Computed values

Compound & Space group & Case & Functional & Calculated minimum vertical band gap [eV] \\
\hline
ordered Sc$_{0.5}$Al$_{0.5}$N & P4/nmm & at a pressure of 3 GPa & M08-HX & 3.955 \\
TiSnPtS$_{6}$ & P3m1 & [1$\bar{1}$00], [11$\bar{2}$0] shear strain component = +5.4% & r2SCAN+D3(BJ) & 0.556 \\